Relaxed structures from a DFT study of an Al vacancy near the interface of Al2O3 on Al0.25Ga0.75N(0001)

They can include metastable forms and reference structures, such as a clean host or a free molecule. Learned potentials proposed many of the starting structures, and made any amorphous part.

A periodic cell (Al141Ga112H8N150O158, charge +1, net moment 2 μB), relaxed in HSE06:
569
Lattice="11.037 11.47 0 -11.92 11.47 0 -0.3357 -0.4538 23.5157" pbc="T T T"
N 3.057 12.348 0.023
N -8.426 12.356 0.023
N -6.334 14.645 0.039
N 5.139 14.646 0.036
N 2.535 3.996 0.137
N -0.523 4.796 0.133
N -3.629 5.497 0.076
N 0.813 10.09 0.074
N -3.189 13.86 0.146
N 2.086 15.463 0.108
N -0.96 16.255 0.117
N -4.068 16.95 0.064
N 0.363 21.563 0.058
N 0.358 1.684 0.21
N 4.718 6.28 0.214
N -4.55 8.602 0.195
N 6.929 8.578 0.195
N -0.078 13.148 0.201
N 8.286 13.865 0.163
N 4.278 17.762 0.186
N 1.741 7.079 0.3
N -1.43 7.852 0.334
N -7.524 9.335 0.256
N 3.956 9.319 0.278
N -2.354 10.933 0.304
N 9.12 10.912 0.334
N -5.382 11.635 0.324
N 6.099 11.625 0.325
N 1.299 18.551 0.271
N -1.869 19.301 0.303
Al -6.745 12.926 0.733
Al 4.738 12.925 0.732
Ga -9.736 13.645 0.735
Ga 1.745 13.648 0.726
Ga -4.566 15.181 0.69
Ga 6.912 15.188 0.691
Ga -1.001 3.006 0.763
Ga 1.226 5.253 0.822
Ga -1.902 6.007 0.82
Ga -4.939 6.77 0.779
Ga -8.912 10.623 0.759
Ga 2.574 10.619 0.775
Ga -0.518 11.338 0.81
Ga -1.438 14.469 0.755
Ga -7.594 15.926 0.777
Ga 3.878 15.94 0.752
Ga 0.789 16.726 0.801
Ga -2.343 17.465 0.801
Ga -5.373 18.219 0.785
Al 3.052 19.046 0.835
Ga -0.082 19.823 0.841
Ga -0.959 22.809 0.81
Al 3.493 7.564 0.867
Ga 0.361 8.352 0.867
Ga -2.806 9.104 0.898
Ga 8.681 9.081 0.892
Al -5.811 9.838 0.869
Al 5.675 9.827 0.875
Al -3.634 12.184 0.879
Al 7.848 12.183 0.883
N -0.969 2.976 2.715
N 4.31 4.491 2.736
N -4.96 6.804 2.734
N 6.517 6.795 2.738
N -8.933 10.672 2.719
N 2.545 10.669 2.734
N -6.755 12.867 2.678
N 4.724 12.867 2.668
N -9.773 13.643 2.709
N 1.705 13.64 2.698
N -1.412 14.439 2.705
N -4.529 15.195 2.689
N 6.951 15.201 2.686
N 3.868 15.965 2.712
N 0.792 16.776 2.749
N 2.954 19.034 2.723
N 1.234 5.307 2.775
N -1.872 6.022 2.774
N 3.392 7.562 2.755
N 0.387 8.311 2.808
N -2.756 9.098 2.818
N 8.725 9.089 2.808
N -5.823 9.894 2.753
N 5.656 9.89 2.759
N -0.537 11.371 2.753
N 10.944 11.376 2.752
N -3.683 12.152 2.759
N 7.799 12.155 2.758
N -2.315 17.486 2.756
N -0.054 19.782 2.782
Ga -7.617 9.369 3.342
Al -5.424 11.655 3.34
Al 6.06 11.662 3.329
Al -8.485 12.403 3.339
Al 2.996 12.406 3.337
Ga -6.289 14.665 3.325
Ga 5.189 14.669 3.313
Ga 2.103 15.451 3.335
Ga 4.305 17.757 3.344
Ga 0.358 1.701 3.358
Ga 2.542 3.978 3.354
Ga -0.538 4.752 3.39
Ga -3.655 5.507 3.358
Ga 4.749 6.283 3.36
Al 1.672 7.049 3.39
Ga -1.417 7.814 3.396
Ga -4.53 8.583 3.407
Ga 6.957 8.574 3.397
Ga 3.863 9.371 3.363
Ga 0.799 10.119 3.407
Ga -2.322 10.893 3.4
Ga 9.16 10.891 3.389
Ga -0.083 13.169 3.354
Ga -3.193 13.945 3.352
Ga 8.286 13.949 3.353
Ga -0.976 16.221 3.369
Ga -4.093 16.973 3.357
Al 1.236 18.521 3.361
Ga -1.852 19.278 3.376
Ga 0.363 21.589 3.394
N -5.411 11.653 5.244
N 6.08 11.669 5.222
N 2.951 12.375 5.25
N 0.302 1.731 5.316
N -2.705 2.486 5.311
N 2.531 3.986 5.309
N -3.679 5.55 5.312
N -6.693 6.321 5.301
N 4.78 6.324 5.319
N 1.644 7.047 5.295
N 6.989 8.563 5.345
N -7.649 9.395 5.292
N 3.828 9.403 5.327
N -10.662 10.135 5.339
N 9.165 10.847 5.342
N -8.528 12.373 5.257
N -0.146 13.194 5.313
N -3.155 13.95 5.312
N -6.292 14.692 5.285
N 5.192 14.689 5.267
N 2.09 15.456 5.283
N -1.008 16.185 5.326
N -4.125 17.023 5.312
N 1.212 18.516 5.256
N -1.891 19.315 5.325
N -0.565 4.716 5.351
N -1.454 7.848 5.355
N -4.499 8.569 5.361
N 0.803 10.133 5.356
N -2.321 10.845 5.357
Ga 2.085 2.198 5.946
Al -0.988 2.964 5.947
Ga -4.08 3.738 5.913
Ga 4.306 4.516 5.898
Ga -1.892 6.031 5.929
Al -4.96 6.811 5.908
Al 6.516 6.818 5.912
Ga -8.062 7.589 5.9
Ga 3.411 7.585 5.914
Al -2.759 9.094 5.944
Al 8.732 9.094 5.924
Ga -5.862 9.871 5.915
Ga 5.654 9.891 5.874
Al -8.937 10.636 5.923
Al 2.521 10.657 5.928
Ga -3.652 12.156 5.927
Ga 7.838 12.163 5.923
Ga -6.759 12.904 5.898
Ga 4.726 12.905 5.897
Ga 1.646 13.674 5.938
Al -1.433 14.44 5.93
Ga -4.52 15.213 5.91
Ga 3.869 15.981 5.877
Ga 0.769 16.736 5.928
Ga -2.327 17.507 5.909
Ga -0.101 19.806 5.927
Ga -0.097 -0.074 5.958
Ga 1.206 5.259 5.959
Ga 0.331 8.34 5.964
Ga -0.55 11.397 5.969
N 4.249 4.52 7.845
N -4.959 6.815 7.797
N 6.503 6.832 7.808
N -8.066 7.634 7.846
N -2.743 9.113 7.849
N 8.748 9.113 7.821
N 5.622 9.913 7.809
N -8.922 10.614 7.827
N 2.513 10.625 7.84
N 4.711 12.913 7.835
N -1.452 14.396 7.839
N 3.816 15.971 7.812
N -0.065 -0.037 7.916
N 2.044 2.24 7.926
N -0.995 2.916 7.86
N -4.061 3.706 7.863
N 1.229 5.239 7.941
N -1.884 6.021 7.875
N 3.401 7.646 7.881
N 0.325 8.337 7.94
N -5.914 9.879 7.868
N -0.53 11.429 7.945
N -3.662 12.184 7.893
N 7.842 12.194 7.884
N -6.781 12.926 7.85
N 1.59 13.716 7.896
N -4.506 15.189 7.863
N 0.784 16.722 7.896
N -2.325 17.502 7.851
N -0.106 19.803 7.874
Al 3.883 9.429 8.296
Ga -6.748 6.308 8.39
Ga 4.727 6.329 8.427
Ga -4.54 8.622 8.443
Ga 6.959 8.644 8.432
Al -3.197 13.937 8.441
Ga -6.314 14.716 8.425
Ga 5.163 14.7 8.44
Al 2.107 15.464 8.445
Al 0.314 1.702 8.54
Al -2.749 2.469 8.462
Al 2.552 3.98 8.482
Ga -0.601 4.723 8.505
Ga -3.667 5.517 8.472
Ga 1.653 7.061 8.526
Ga -1.457 7.796 8.524
Al -7.645 9.373 8.479
Ga -10.682 10.107 8.531
Ga -2.318 10.899 8.52
Ga 9.188 10.902 8.492
Ga -5.452 11.665 8.5
Ga 6.057 11.694 8.509
Ga -8.544 12.397 8.507
Al -0.132 13.19 8.496
Ga -1.03 16.212 8.478
Ga -4.1 17.015 8.453
Ga 1.225 18.542 8.494
Ga -1.869 19.279 8.493
Ga 0.774 10.122 8.563
Ga 2.945 12.414 8.569
N 4.126 9.612 10.152
N -2.724 2.508 10.348
N -6.746 6.297 10.296
N -3.18 13.961 10.324
N 2.162 15.531 10.335
N 2.624 3.986 10.399
N -3.711 5.527 10.425
N 4.713 6.301 10.358
N -4.559 8.701 10.381
N 6.966 8.721 10.378
N -7.655 9.397 10.382
N 9.215 10.903 10.442
N 2.929 12.519 10.445
N -0.185 13.197 10.439
N -6.338 14.742 10.361
N 5.147 14.753 10.369
N -4.145 17.038 10.402
N -1.861 19.244 10.443
N 0.284 1.7 10.497
N -0.663 4.687 10.483
N 1.563 6.972 10.516
N -1.493 7.735 10.481
O 0.423 10.001 10.545
N -10.642 10.065 10.498
N -2.34 10.911 10.499
N -5.511 11.671 10.469
N 6.066 11.75 10.493
N -8.577 12.366 10.48
N -1.076 16.2 10.451
N 1.226 18.536 10.462
Ga 1.155 5.139 10.9
Ga -5.029 6.854 10.925
N 3.154 9.266 10.891
Ga 1.639 13.751 10.947
Ga -4.542 15.217 10.887
Al 3.908 16.045 10.939
Ga 0.765 16.719 10.86
Ga -4.129 3.714 10.961
Al 4.368 4.549 10.976
Ga 6.471 6.898 10.951
Ga -8.012 7.568 11.026
Ga -2.768 9.11 11.027
Ga 8.774 9.122 10.994
Al -5.92 9.889 10.99
Al 5.75 10.005 11.031
Ga -3.718 12.198 11.042
Ga -6.832 12.992 11.026
Ga 4.618 13.006 11.032
Al -1.499 14.447 10.999
Ga 2.065 2.228 11.069
Al -1.053 2.929 11.052
Al -8.941 10.603 11.114
Ga 7.872 12.21 11.055
Ga -0.111 19.749 11.14
Ga -2.004 5.981 11.179
Ga 3.327 7.368 11.152
Ga 0.233 8.2 11.181
Ga -11.985 11.304 11.177
Ga -0.615 11.456 11.165
Ga -2.406 17.504 11.155
H -3.683 12.24 12.579
H 7.977 12.239 12.598
O 4.303 16.206 12.65
O 1.112 4.971 12.738
O -4.957 7.311 12.691
O 6.585 7.338 12.722
O -6.178 9.829 12.73
O 5.325 9.873 12.742
O -4.59 14.859 12.718
O -7.166 16.215 12.727
O 0.691 16.527 12.692
O -7.675 7.329 12.825
O -7.206 13.522 12.846
O 1.352 13.913 12.848
O -1.53 14.46 12.827
O 6.825 14.805 12.8
O -2.864 20.446 12.825
O -1.105 2.961 12.884
O 3.847 7.353 12.896
O -2.396 8.898 12.87
O -8.892 10.807 12.918
O 1.863 2.434 12.993
O -2.511 6.105 13.043
O 4.212 13.477 12.981
O -2.932 17.594 12.991
O -0.216 19.388 13.048
O -0.69 22.22 12.983
O 0.217 7.886 13.127
O 2.639 11.236 13.437
O -0.485 11.394 13.417
Al -3.435 7.595 13.51
Al -6.217 14.861 13.591
Al 0.094 15.07 13.56
Al -3.765 19.122 13.551
Al -2.767 2.816 13.745
Al 0.483 3.525 13.686
Al -6.274 8.181 13.692
Al 5.31 8.184 13.733
Al 2.627 13.067 13.702
Al -3.174 14.333 13.701
Al 5.13 14.9 13.691
Al 0.819 6.323 13.83
Al -7.319 10.677 13.816
Al 0.411 17.891 13.787
Al 3.993 5.886 13.905
Al 4.263 10.672 13.897
Al 3.552 17.267 13.948
Al -1.342 20.695 13.935
Al -8.606 13.665 13.997
Al -1.04 8.893 14.172
Al -10.35 11.193 14.19
Al 1.077 11.085 14.296
O -0.405 5.325 14.626
O -3.264 12.729 14.561
O -0.824 16.918 14.605
O 2.38 6.104 14.698
O -4.497 8.479 14.745
O 8.182 12.73 14.658
O 1.917 17.649 14.716
Al -2.189 5.66 14.831
O 6.95 8.514 14.765
Al -1.76 11.801 14.806
O -6.444 11.877 14.772
O -7.784 15.098 14.834
Al -2.603 17.185 14.782
O -6.389 6.787 14.932
O -7.266 9.281 14.876
O 4.283 9.254 14.907
O 3.869 15.608 14.895
O 0.4 0.833 15.032
O 5.115 6.696 14.969
O 4.869 11.927 15.01
O -8.879 12.224 15.029
O -5.232 14.36 15.042
O -2.876 15.415 15.005
O -2.38 19.078 15.005
O -2.507 3.908 15.064
O -1.83 7.532 15.082
O -2.045 10.112 15.136
O 9.466 10.201 15.112
O 0.305 21.163 15.128
O 0.628 9.643 15.182
O 1.623 12.535 15.226
O 6.149 14.339 15.168
Al 9.7 11.922 15.259
O 0.424 14.883 15.273
O 0.849 3.356 15.418
Al -4.92 12.523 15.369
Al 6.559 12.567 15.49
O -4.391 17.274 15.539
O -3.963 5.82 15.552
Al -3.524 9.48 15.848
Al 8.023 9.487 15.83
Al -4.998 7.193 16.016
Al 6.533 7.191 16.041
Al -3.997 4.104 16.229
O -1.122 12.682 16.213
Al -4.385 15.548 16.16
O -4.346 10.925 16.271
Al -7.426 12.216 16.342
Al -0.548 16.206 16.268
Al -0.124 4.73 16.359
O 7.21 10.948 16.372
Al 0.517 13.472 16.436
Al 2.349 6.327 16.458
Al 1.872 17.825 16.472
Al 0.555 1.919 16.553
Al -7.462 9.011 16.569
Al 4.048 9.008 16.609
Al -7.538 15.339 16.597
Al 3.974 15.483 16.624
O 2.511 8.096 16.712
Al 4.244 12.274 16.67
O -1.165 1.275 16.782
O -8.994 8.106 16.755
Al 0.975 9.056 16.835
O -2.193 17.118 16.837
Al 0.542 20.615 16.774
O -1.747 5.646 16.865
O 0.724 6.148 16.892
Al -1.85 7.425 17.001
O -3.502 8.141 17.008
O -5.753 12.793 16.994
O 0.276 17.554 16.966
Al -2.276 18.909 16.956
O -3.946 19.612 17
O -8.08 13.745 17.123
O 3.435 13.81 17.101
O -6.176 7.933 17.238
O 5.315 7.914 17.247
O 5.838 12.801 17.187
O -5.943 15.843 17.24
O 3.287 5.109 17.312
O -0.68 8.742 17.339
O -7.51 10.659 17.295
O 5.539 15.939 17.337
O -1.112 20.248 17.278
O 3.979 10.648 17.359
O -0.524 14.803 17.439
O 2.839 16.647 17.374
O -0.195 3.396 17.573
Al -2.053 13.685 17.603
O -3.307 14.982 17.554
O -2.98 3.659 17.705
Al -4.721 11.706 17.816
Al -1.839 2.359 17.979
Al 6.842 11.648 17.969
O -10.395 12.783 17.985
O 1.199 12.821 18.04
O -3.174 12.368 18.213
O -9.902 9.815 18.362
O 1.592 9.781 18.373
Al -2.808 16.505 18.498
Al -2.392 5.19 18.598
O 8.11 12.531 18.675
Al -8.646 13.696 18.799
Al 2.847 13.726 18.838
O -1.741 7.092 18.9
O -2.147 18.639 18.863
Al -6.405 7.59 18.965
Al 5.082 7.55 18.968
Al -1.174 9.193 19.017
Al -1.626 20.633 18.977
O 5.949 10.637 19.108
O -5.522 10.745 19.067
Al -10.387 11.381 19.107
Al 1.132 11.375 19.109
Al -6.013 15.979 19.06
O 2.117 3.577 19.221
O 8.695 9.997 19.192
Al -7.362 10.589 19.21
O -0.585 10.906 19.15
O 1.677 15.075 19.221
Al 5.466 16.027 19.155
O -1.056 22.362 19.2
Al 2.95 5.195 19.267
O 4.672 5.888 19.311
O 3.76 8.707 19.277
O -7.718 8.755 19.267
O -2.76 9.992 19.265
Al 4.138 10.537 19.296
O -1.32 13.47 19.289
Al -0.148 14.802 19.279
Al 2.489 16.71 19.27
Al 0.297 3.35 19.358
O -6.817 5.936 19.388
O 1.708 6.545 19.369
O -1.236 16.278 19.406
O 1.267 18.05 19.38
O -0.884 2.04 19.506
O -0.818 4.822 19.523
Al -2.041 11.838 19.486
O -8.506 11.999 19.466
O 3.041 11.988 19.475
O -7.134 14.647 19.53
O -4.339 16.483 19.525
Al 1.518 19.852 19.53
O -3.915 5.11 19.627
Al 1.966 8.345 19.56
Al 9.45 11.84 19.602
O 4.35 14.657 19.553
Al -0.607 18.024 19.644
Al -0.168 6.551 19.716
Al 7.153 9.527 19.737
Al -4.357 9.615 19.736
O -4.976 8.03 19.817
O 6.513 7.952 19.827
O 0.146 8.408 19.975
O -0.292 19.899 19.97
O -10.321 11.131 21.021
O 1.178 11.109 21.008
O 0.563 3.524 21.238
O 3.063 5.02 21.186
O -7.466 10.547 21.191
O 4.004 10.505 21.219
O -2.643 12.014 21.202
O -5.19 13.48 21.192
O 6.277 13.455 21.233
O 0.087 14.938 21.188
O 2.595 16.497 21.189
O -9.407 8.606 21.35
O 8.857 11.976 21.31
O 2.066 8.575 21.369
O -8.502 13.667 21.443
O 2.958 13.656 21.428
Al -6.69 14.312 21.419
Al 4.789 14.308 21.445
O -6.105 16.141 21.402
O 5.364 16.137 21.411
O -1.108 17.708 21.413
O -2.532 3.751 21.498
Al -3.87 5.044 21.548
O -0.659 6.28 21.474
O 7.259 9.628 21.501
O -4.243 9.691 21.505
O -2.957 15.212 21.463
Al -4.306 16.483 21.503
O -3.456 6.852 21.624
O 4.829 7.539 21.609
O -6.644 7.571 21.608
O -1.437 9.203 21.619
Al 0.494 9.511 21.647
Al -8.727 11.844 21.556
Al 2.762 11.836 21.569
O -3.893 18.273 21.595
O -1.894 20.645 21.616
Al 0.044 20.985 21.619
Al -0.877 4.454 21.734
Al 1.785 15.008 21.737
Al -1.308 15.905 21.727
Al 2.251 3.543 21.773
Al -4.847 8.003 21.768
Al 6.636 7.954 21.776
Al -3.584 13.504 21.772
Al 7.894 13.494 21.785
Al 4.032 17.287 21.825
Al 4.484 5.792 21.864
Al -7.79 8.938 21.906
Al 3.684 8.898 21.938
Al -1.843 7.462 22.024
Al -2.72 10.412 21.993
Al 8.756 10.369 22.036
Al -2.276 18.898 21.986
H 0.017 1.211 22.707
H -0.417 12.679 22.697
H 1.375 6.647 22.797
H 5.791 11.149 22.817
H -5.694 11.155 22.816
H 0.937 18.118 22.767
